First-principles data

- a-In–Ga–Zn–O with cation ratio In:Ga:Zn = 1:3:6, Ga atom (bonded to 4 O; 3.73 Å from the defect) at an O vacancy holding two H (charge 0; as two H on metals; the missing O was bonded to 1 Ga and 3 Zn; nearest metals Zn at 2.0 Å, Zn at 2.1 Å, Ga at 2.6 Å, Zn at 2.8 Å and Zn at 3.3 Å): r²SCAN (remark: such values missed their lab check; a learned potential made the glass) quadrupole coupling C_Q of ⁷¹Ga 8.8 MHz, field-gradient asymmetry η 0.27
- the gas-phase dissociative electron attachment e⁻ + Te(iPr)2 → Te(iPr)⁻ + iPr: CCSD(T)//ωB97X-D3(BJ) (remark: not checked against measurements) thermochemical threshold energy at 0 K 0.31 eV
- amorphous InGaZnO4 of low density (4.75 g/cm³), 24 Zn atoms, defect-free, quenched sample 4: r²SCAN with semicore states (remark: such values missed their lab check; a learned potential made the glass) mean size of the quadrupole coupling C_Q of ⁶⁷Zn (over all) 27.8 MHz, mean size of the quadrupole coupling C_Q of ⁶⁷Zn (over the 22 bonded to 4 O) 25.7 MHz
- a free-standing (110) film of 2 cation layers cut from tetragonal (P42/nmc) ZrO2, indexed on a 3.6 × 3.6 × 5.2 Å cell, with 2 × (O replaced by 2 F) on each face per 26 Å² cell: r²SCAN+rVV10 (remark: not checked against measurements; the film left that phase as it relaxed, and what it became depends on the search) change from the bulk in the spacing between cation layers 1 and 2 (counted from the surface, mean of both faces) 11.1 %
- the aqueous cleavage of the Si-Si bond of Si(SiH3)F2-SiH3 (a cluster model of silicon) by water (helped by ethylenediamine), 3 further explicit waters, etchant at 1 mol/L, associative path: ωB97M-V/SMD//B3LYP-D4 (remark: this method missed its lab check; the change with temperature is unreliable) Gibbs energy barrier at 80 °C (largest rise from the reactants or any minimum reached first) 43.0 kJ/mol, log10 of the Eyring rate per bond in s⁻¹ (80 °C, 1 mol/L of etchant) 6.5
- gaseous H2O2, name: hydrogen peroxide: CCSD(T)//ωB97X-D3(BJ) vertical ionization energy 11.58 eV, adiabatic ionization energy 10.59 eV
- polar orthorhombic (Pca21) Hf0.5Zr0.5O2 with Y on 6.25% of the cation sites, Ge on 3.12% of the cation sites and compensating vacancies on 1.56% of the O sites, stress-free, one quasi-random Zr15Hf14Y2GeO63 cell: LDA (remark: not checked against measurements) Hill bulk modulus 218 GPa, Hill shear modulus 97 GPa
- La/P co-doped tetragonal Hf0.5Zr0.5O2 (P42/nmc) with 6.25% La and 6.25% P on the cation sites, relaxed lattice parameters and positions (zero stress), one Hf14Zr14La2P2O64 SQS, no configurational averaging: HSE (remark: not checked against measurements; the tetragonal cell is distorted, and is tetragonal only on average; the cell is held, and may deform if free) mean optical permittivity 4.42
- near-surface H out-diffusion in Cu(111), most weakly bound atom of a 15.8 atoms/nm² H adlayer (8 per cell), the rest remaining adsorbed, from its most stable site at a depth of 2.15–4.3 Å to its most stable subsurface site within 2.15 Å of the surface: BEEF-vdW on rescaled rev-vdW-DF2 geometries (remark: not checked against measurements; the saddle leads to a state with another adatom moved) overall barrier (without zero-point energy) 0.16 eV
- gaseous HfCpCl3⁻, doublet, anion of: trichloro(cyclopentadienyl)hafnium: ωB97X-D3(BJ) lowest Hirshfeld spin population on one Cl atom 0.02, highest Hirshfeld spin population on one Cl atom 0.06
- CH3CHCHC* dissociation to CH2CHCHC* + H* on the IrAl(110) surface exposing both Al and Ir: r²SCAN+rVV10//rev-vdW-DF2 (remark: the same calculation in rev-vdW-DF2 missed its lab check) activation barrier from the adsorbed reactant 0.73 eV
- bare GaP(110), reaction Be (adatom) + Ga (top layer) → Be (top layer) + Ga (adatom) (an adatom's exchange into the top layer), 1.25 nm² supercell: transition-state theory on r²SCAN+rVV10 (remark: not checked against measurements) log10 of the rate constant of crossing the barrier in s⁻¹ (from an intermediate, 400 °C) 6.6, log10 of the rate constant of crossing the barrier in s⁻¹ (from an intermediate, 550 °C) 7.7, log10 of the rate constant of crossing the barrier in s⁻¹ (from an intermediate, 700 °C) 8.5
- nickel monoaluminide (space group Pm-3m), Mn(Ni) center: RPBE on r²SCAN geometries (remark: not checked against measurements) solution energy (against bulk Mn and bulk Ni) 1.16 eV
- aqueous cleavage of the Si-O bond of SiF3-OB(OH)3⁻ (a cluster model of borosilicate glass) by water, 3 additional explicit water molecules, pure water, associative mechanism: r²SCAN-D4/SMD//B3LYP-D4 (remark: this method missed its lab check) Gibbs energy of the reactant complex relative to the separated reactants (25 °C) 3.9 kJ/mol, Gibbs energy of the first transition state relative to the separated reactants (Si-O forms, 25 °C) 19.6 kJ/mol, Gibbs energy of the first intermediate relative to the separated reactants (adduct, 25 °C) 11.8 kJ/mol, Gibbs energy of the second intermediate relative to the separated reactants (adduct, 25 °C) -9.8 kJ/mol, Gibbs energy of the third transition state relative to the separated reactants (H transfer, 25 °C) 5.9 kJ/mol, Gibbs energy of the third intermediate relative to the separated reactants (adduct, 25 °C) -0.6 kJ/mol
- the gas-phase reaction TaI5 + HF → TaFI4 + HI: transition-state theory on ωB97M(2)//PBE0-D3(BJ) (remark: not checked against measurements; the barrier from the reactants' complex may be much higher) log10 of the rate per molecule in s⁻¹ under 100 Pa of the co-reactant (200 °C) 1.3, log10 of the rate per molecule in s⁻¹ under 100 Pa of the co-reactant (300 °C) 1.6, log10 of the rate per molecule in s⁻¹ under 100 Pa of the co-reactant (400 °C) 1.8
- gas-phase reaction Al(N(CH3)2)F2 → AlHF2 + CH3NCH2: r²SCAN+rVV10//PBE0-D3(BJ) (remark: the same calculation in ωB97M-V missed its lab check on main-group barriers; the saddle lies below the separated products) activation enthalpy at 298 K (one step) 143.5 kJ/mol
- a-In–Ga–Zn–O with cation ratio In:Ga:Zn = 1:2:1, O atom (neighbours Ga at 1.87 Å (which has 4 O), In at 2.05 Å (4 O), In at 2.22 Å (6 O); 2.31 Å from the defect) at an O vacancy holding one H (charge +1; as H on metal; the missing O was bonded to 3 In and 1 Ga; nearest metals In at 1.9 Å, In at 2.5 Å, In at 2.6 Å, Ga at 2.7 Å and Zn at 3.0 Å): HSE06 on r²SCAN geometries (remark: such values missed their lab check; a learned potential made the glass; includes a lasting rearrangement of the glass) quadrupole coupling C_Q of ¹⁷O 6.80 MHz, field-gradient asymmetry η 0.29
- gaseous TeCl(NEtMe)⁺, doublet, cation of: chloro(ethylmethylamido)tellurium: ωB97X-D3(BJ) (remark: the ion is at best metastable) Te-Cl distance 2.263 Å, Te-N distance 1.956 Å, Cl-Te-N angle 99 degrees
- splitting of C2H5* into co-products CH3* and CH2* on the (0001) face of ruthenium: harmonic transition-state theory on RPBE//rev-vdW-DF2 log10 of the forward rate constant in s⁻¹ (200 °C) 2.7, log10 of the forward rate constant in s⁻¹ (300 °C) 4.6, log10 of the forward rate constant in s⁻¹ (400 °C) 6.0, log10 of the backward rate constant in s⁻¹ (300 °C, per site at unit coverages) 2.5
- gas-phase reaction BCl2(OtBu) → BCl(OtBu) + Cl: ωB97M(2)//PBE0-D3(BJ) (remark: not checked against measurements) bond dissociation enthalpy at 298 K 495.1 kJ/mol
- amorphous SiO2 on an amorphous InGaZnO4 substrate, In atom (bonded to 6 O at 2.09 to 2.31 Å; 2.2 Å into the amorphous InGaZnO4 from the interface) in a stack: r²SCAN ΔSCF on HSE06 geometries (remark: atoms' shifts narrowly missed their lab check; one small model of the interface) core-level In 3d binding-energy shift (relative to the mean line inside the amorphous InGaZnO4) 0.43 eV
- reaction CoHCl(g) + e⁻ → CoH⁻(g) + Cl(g): B2GP-PLYP-D3(BJ)//ωB97X-D3(BJ) (remark: not checked against measurements; a ground state's spin is unsure) thermochemical threshold energy at 0 K 3.76 eV
- elementary step CCCC* → 2C2* on RhAl(110) (Al/Rh-terminated): rev-vdW-DF2 C-C distance in the transition state (breaking bond) 2.01 Å, magnitude of the transition state's imaginary frequency (rigid slab) 274 cm-1, net Bader charge on the adsorbate in the transition state -2.67 e, zero-point correction to the forward barrier -0.05 eV
- hcp Co (space group P63/mmc), Zn migration by the vacancy mechanism, path: the lowest for long-range travel within one plane, on Co's site, paired with a vacancy of Co: GGA-PBEsol (remark: a rival form or path lies close; the same calculation in RPBE missed its lab check) lowest principal value of the saddle's elastic dipole less the ground state's orientation average (positive if it expands the crystal) -1.6 eV, middle principal value of the saddle's elastic dipole less the ground state's orientation average (positive if it expands the crystal) -0.7 eV, highest principal value of the saddle's elastic dipole less the ground state's orientation average (positive if it expands the crystal) 8.5 eV